Simulation summary

At the r²SCAN+rVV10 level, the reaction NH3(g) → NH2* + H* (dissociative adsorption; NH2 goes to the In atom and H to the P atom) at two bonded surface atoms (bare In and bare P) on clean InP(110) (1.47 nm² cell) (remark: charges from the smooth valence density) shows a Σq_Bader over the gas-derived atoms, products adsorbed of -0.95 e.
According to r²SCAN+rVV10, the etch step (*C)2(*CH)CH + HCl(g) → (*C)2CHCl + *CH2 (HCl breaking the C-C dimer bond) on (2×1)-reconstructed diamond(100), dimer atoms each terminated by one H (1.01 nm² cell) (remark: the saddle covers only a later part of the step; charges from the smooth valence density) has a transition-state Bader charge summed over all atoms of the incoming gas of -0.56 e.
At the r²SCAN+rVV10 level, the etch step HF(g) → F (on 1 Ga) + H (on 1 Sb) (HF splitting its H-F bond, starting over Ga and Sb) on uncovered GaSb (110) crystal face (1.58 nm² cell) (remark: charges from the smooth valence density) shows a transition-state Bader charge summed over all atoms of the incoming gas of -0.54 e and a Bader charge summed over all atoms from the incoming gas in the adsorbed-product configuration of -0.97 e.
At the r²SCAN+rVV10 level, the etch step HCl(g) → Cl (on 1 Zn) + H (on 1 S), with the surface's Zn-S parted (HCl splitting its H-Cl bond, starting over Zn and S) on bare zinc-blende ZnS(110) (1.22 nm² cell) (remark: charges from the smooth valence density) shows a transition-state Bader charge summed over all atoms of the incoming gas of -0.24 e and a Bader charge summed over all atoms from the incoming gas in the adsorbed-product configuration of -0.59 e.
According to r²SCAN+rVV10, the reaction WF6 → WF5* + F* (dissociative adsorption) on clean amorphous InGaZnO4 surface (1.16 nm² cell) (remark: one patch of a glass that a learned potential made; other bonds change too; charges from the smooth valence density) has a Σq_Bader over the gas-derived atoms at the TS of -0.47 e.
According to r²SCAN+rVV10, the etch step (*O)3Si(OSi(CH3)3) + H2O(g) → (*O)2Si(OH)(OSi(CH3)3) + *OH (H2O breaking the Si-O back bond) on silylated a-SiO2 (OSiMe3: 2.1 nm⁻², OH: 2.1 nm⁻²) (at the Si that starts bonded to O at 1.59, O at 1.61, O at 1.65 and O at 1.65 Å, whose 1.65 Å bond breaks, 1.45 nm² cell) (remark: one patch of a glass that a learned potential made; one site of one small amorphous model; charges from the smooth valence density) has a transition-state Bader charge summed over all atoms of the incoming gas of -0.04 e and a Bader charge summed over all atoms from the incoming gas in the adsorbed-product configuration of -0.14 e.
According to r²SCAN+rVV10, the etch step HF(g) → F (on 1 Ta) + H (on 1 OH) (HF splitting its H-F bond, starting over Ta and O) on OH-terminated amorphous Ta2O5 (4.7 OH nm⁻²) (1.27 nm² cell) (remark: one patch of a glass that a learned potential made; the surface is metastable, as it has a lower form; charges from the smooth valence density) has a transition-state Bader charge summed over all atoms of the incoming gas of -0.06 e and a Bader charge summed over all atoms from the incoming gas in the adsorbed-product configuration of -0.02 e.